First-principles data

Task: estimate the DD-PBE0 on HSE06 geometries result for the complex formed by a C-for-Al substitution and a Ge-for-Al substitution (C_Al–Ge_Al) in alpha-Al2O3 (charge +1, spin 1/2, about C3 symmetry, nucleus: O with 1 C at 1.39 Å and 3 Al at 1.97 to 2.16 Å, 1.39 Å from the atom with the most spin, mean of 3 alike).
Answer: ¹⁷O isotropic hyperfine coupling constant -15.6 MHz, anisotropic ¹⁷O hyperfine coupling constant b (A∥ = a + 2b) -13.7 MHz, ¹⁷O quadrupolar coupling constant CQ -9.15 MHz and local spin population from Voronoi analysis 0.066 electrons